ScFeIn2 (Cmcm) / r2SCAN / site moments (Sc): -0.23 μB / site moments (Fe): 2.63 μB
YWFe6Co5 (#44) / r2SCAN / site moments (Y): -0.23 μB / site moments (W): -0.30 μB